## triclinic Fe₄Sb₅O₁₃ (P1̄)
DFT-HSE06 results
remark: not the ground state; doubtful: the result may owe much to the strain of another method's geometry
calculated band gap Eg: 0.92 eV

## ScTi2Cr3 (P4/mmm)
DFT-PBEsol results
remark: doubtful
net magnetization: 0.00 μB/atom

## FeRhPdGa (F-43m)
OFR2 results
net magnetization: 0.85 μB/atom

## orthorhombic Ru₆Al₅Ge (Cmmm)
PET-MAD-S 1.6 (machine-learned potential) results
average volume per atom: 13.3 Å³/atom

## trigonal CdSnS (P3m1), (0001) plane strained biaxially by -1.2%
DFT-HSE06 results
calculated band gap Eg: 0.00 eV

## C6FI2N3O6 (C2), on the lattice of C6HI2N3O6
DFT (LDA) results
calculated min. direct gap: 1.701 eV

## ReCoGe (P-62m), on the lattice of MnCoGe
PBEsol+DMFT results
calculated band gap Eg: 0.00 eV

## monoclinic HAlSeO₅ (C2/c), lattice fixed to that of HAlSO₅
mBJ results
calculated min. direct gap: 5.903 eV

## trigonal AgAuNiSn (P3m1), at a pressure of 5 GPa
DFT (LDA) results
density of states N(E) averaged over approximately EF ± 0.2 eV: 0.409 states/eV per atom

## orthorhombic ZrMoSi (Pnma), (100) plane strained biaxially by +2%
DFT-PBEsol results
average volume per atom: 16.9 Å³/atom

## tetragonal CrPt₆As (P4/mmm)
DFT (LDA) results
net magnetization: 0.44 μB/atom

## trigonal Ge₅SnS₅Se (P3m1), at a pressure of 6 GPa
MS-B86bl results
calculated band gap Eg: 0.00 eV

## hexagonal Ni₃Pt (P6₃/mmc)
DFT (LDA) results
remark: doubtful
MAE per atom (> 0 for easy axis): -0.077 meV atom⁻¹
uniaxial magnetocrystalline anisotropy constant Ku (positive for easy axis): -1.087 MJ/m³

## tetragonal Fe₂Ni₉As (P4/mmm)
DFT (LDA) results
density of states N(E) averaged over approximately EF ± 0.4 eV: 0.930 states/eV per atom
spin polarization ratio near the Fermi energy: -43.88 %
largest local spin magnetic moment μ_spin: 2.863 μ_B

## trigonal Al₃B₃N₃SbP₂ (P31m)
evGW0@PBEsol results
calculated band gap Eg: 1.41 eV

## LaTeSe2O (P4/nmm), +0.75% biaxial strain in the (001) plane
r2SCAN+rVV10 results
density of states N(E) averaged over approximately EF ± 0.2 eV: 0.156 states/eV per atom

## ZnSb4Te7 (P-3m1)
rev-vdW-DF2 results
calculated band gap Eg: 0.00 eV

## orthorhombic In₃Al₂P₃Sb₂ (Imm2)
TM results
hole conductivity effective mass (directional harmonic mean): 0.198 m_e
median of the optical transition energies: 3.836 eV

## orthorhombic Pb₃O₄ (Pbam), [100] axis strained uniaxially by -0.5%
DFT-PBEsol results
electron effective mass m*: 0.58 m_e

## Sr2RhZnN (P4/mmm)
MACE-MPA-0 (machine-learned potential) results
remark: without LO-TO splitting
ω_max(Γ): 489 cm^-1

## monoclinic Ca₂ScRuO₆ (C2/m), lattice fixed to that of Sr₂ScRuO₆
DFT-HSE06 results
largest local spin magnetic moment μ_spin: 2.210 μ_B

## orthorhombic V₂CrSi₆ (C222), +3% (100) biaxial strain, out-of-plane dimension fixed
DFT-r2SCAN results
density of states N(E) averaged over approximately EF ± 0.2 eV: 0.594 states/eV per atom
average of the two in-plane principal stresses (tension taken as positive): 13.35 GPa

## GaSbO4 (P2/c)
DFT-HSE06 results
calculated band gap Eg: 3.23 eV

## Cu3Co4Ni5 (Pmm2)
PET-OMat-S (machine-learned potential) results
average volume per atom: 11.1 Å³/atom

## trigonal ScGaAl₂O₆ (P3̄m1)
MACE-MPA-0 (machine-learned potential) results
remark: without LO-TO splitting
ω_max(Γ): 719 cm^-1

## monoclinic Y₂Cr₂C₃ (C2/m), (001) plane strained biaxially by +2%
DFT-HSE06 results
density of states N(E) averaged over approximately EF ± 0.2 eV: 0.367 states/eV per atom
ΔE vs. the undeformed cell: 9.925 meV atom⁻¹
average of the two in-plane principal stresses (tension taken as positive): 5.889 GPa

## orthorhombic Rb₂AgAuCl₅F (Fmm2)
PBEsol+D3 results
formation energy: -1.34 eV atom⁻¹

## monoclinic SrAuO₂ (C2/m)
WC results
remark: doubtful
hole conductivity effective mass (directional harmonic mean): 1.405 m_e

## beta-cristobalite SiO₂ (I4̄2d), (100) plane strained biaxially by +2.4%
SCAN+rVV10 results
hole conductivity effective mass (directional harmonic mean): 2.968 m_e
ΔE vs. the undeformed cell: 5.181 meV atom⁻¹
average of the two in-plane principal stresses (tension taken as positive): 2.558 GPa

## cubic CuGaF₄ (P4̄3m), at a pressure of 4 GPa
MS2 results
average volume per atom: 14.2 Å³/atom

## tetragonal Pd₃NiAu₂ (P4/mmm), AFM stacking of FM (110) layers
DFT-PBEsol results
average volume per atom: 14.7 Å³/atom

## triclinic Pt₂NiPdSe₈ (P1̄)
rVV10 results
lowest zone-center optical phonon frequency (negative if imaginary): 78.26 cm^-1